Calculated properties

## (100)-oriented NbIr2Cu surface in I4/mmm, 5.9 Å thin film
vdW-DF3-opt1 results
work function: 4.94 eV

## HfNbCN in P3m1
MS1 results
density of states within about 0.2 eV of the Fermi energy: 0.287 states/eV per atom

## (110)-oriented Cs2ThH2S4 surface in P-1, 13.1 Å thin film
HSE12s results
calculated energy band gap: 3.56 eV

## SrPtGa3 in I4mm, point defect Zn_{Pt}, 1 of 5 replaced
SG4 results
remark: doubtful: it includes the strain energy of another functional's geometry
energy of substitution: 1.25 eV

## (100)-oriented TiAl6 surface in C2/m, 4.7 Å thin film
EAM (force field) results
surface energy σ: 0.95 J/m²

## NiPd5Sn8 in P1
HSE06 results
remark: doubtful: it includes the strain energy of another functional's geometry
ΔH_mix relative to Ni3Sn4 (C2/m) and Pd3Sn4 (C2/m): 5.782 meV per atom

## SrCa2Zn2 in I4/mmm, (100) surface, 9.8 Å film
LDA results
remark: doubtful: it includes the strain energy of another functional's geometry
surface energy σ: 0.53 J/m²

## Y3PtAu2In3 in P31m, neutral point defect H_{i}, 27-atom host supercell, chemical potentials taken from the elemental phases
r2SCAN+D3(BJ)-ATM results
E_form: -0.30 eV

## (110)-oriented Rb2Pt3S4 surface in Fmmm, 11.0 Å thin film
HSE06 results
calculated energy band gap: 0.00 eV

## ordered NbPd2In0.5Ga0.5 in Pmmm, point defect Zn_{Pd}, 1 of 16 replaced
GGA-PBEsol results
density of states within about 0.4 eV of the Fermi energy: 0.639 states/eV per atom

## CsLaTe2 in R-3m, neutral point defect V_{Cs}, supercell of 28 atoms
AM05 results
calculated maximum gap around the Fermi energy: 1.773 eV
calculated highest occupied to lowest unoccupied eigenvalue gap: 0.000 eV

## TlSe-type In0.5Ga0.5Te, point defect Mn_{In}, 1 of 8 replaced
r²SCAN results
unit-cell parameter a: 8.477 Å
c-axis lattice parameter: 6.766 Å
per-atom volume change ΔV/V0: -1.849 %

## Al3AsP2 in Cc
LDA results
V/N: 20.8 Å3/atom

## Rb2PdF3Cl in Amm2, (110) surface, 8.9 Å film
HISS results
calculated direct band gap: 4.717 eV

## monoclinic copper germanium sulfide
PET-OMAD-S (machine-learned potential) results
V/N: 17.9 Å3/atom

## GaAl2N2As in P3m1
BEEF-vdW results
density of states within about 0.4 eV of the Fermi energy: 0.121 states/eV per atom